First-principles data

Compound; System; Theory; Remark; Thermodynamic charge-state transition energy (0/-2) from the valence band top of Si0.5Ge0.5 [eV]; Thermodynamic charge-state transition energy (-1/-2) from the valence band top of Si0.5Ge0.5 [eV]
interstitial oxygen near the SiO2-on-Si0.5Ge0.5(001) interface, Si0.5Ge0.5 strained to Si; 3.7 Å into the amorphous SiO2 from interface 2, bonded to 1 O + 1 Si at charge 0, bonded to 2 Si at charge -2; HISS; "one site in one model; one charge is only metastable; not converged with the cell's size; its depth differs with its charge; the same calculation in HSE06 missed its lab check"; -0.18; -0.11